Calculated properties

r2SCAN+rVV10 predicts that AgZn2InS4(001) (I-42m) has a surface energy of 0.77 J/m2.

r2SCAN+rVV10 gives Be2Sn2AsP3(10-1) (C2) a surface energy of 1.13 J/m2.

r2SCAN meta-GGA predicts that 2H-elemental silver(10-11) has a surface energy of 0.97 J/m2. Measurements on Ag (Fm-3m) find a mean surface energy of 1.14 J/m².

r2SCAN meta-GGA gives Ca2Au7Al3(10-1) (P2/m) a surface energy of 0.90 J/m2.

r2SCAN+rVV10 predicts that PbPr2S4(211) (I-42d) has a surface energy of 0.83 J/m2.

r2SCAN meta-GGA gives Ra2IrO5(001) (Pnma) a surface energy of 0.40 J/m2.

DFT-LDA gives Ti6IrGa(100) (Pm-3) a surface energy of 2.25 J/m2.

r2SCAN meta-GGA gives beta-gallium(III) oxide(100) a surface energy of 0.68 J/m2.